Simulation summary

## Au₂TiZn (space group I4/mmm, no. 139), with the lattice vectors of TiPd₂Zn
DFT-HSE06 results
computed E_gap: 0.00 eV

## BGa₂InSb₄ (space group Pm, no. 6), ε_biax = +2% in the (001) plane
DFT-r2SCAN results
remark: without LO-TO splitting
highest phonon wavenumber at q = 0 (without LO–TO splitting): 483 1/cm

## ilmenite-type LN (space group R3̄, no. 148), shear strain of +1.5% between the [11̄00] and [112̄0] directions
PET-OMat-S (machine-learned potential) results
lowest zone-centre optic mode frequency (negative when imaginary): 158.3 1/cm

## MgSe₂Sr (space group R3̄m, no. 166), ε_biax = +0.5% in the (0001) plane
vdW-DF3-opt1 results
volume per atom: 25.0 Å3/atom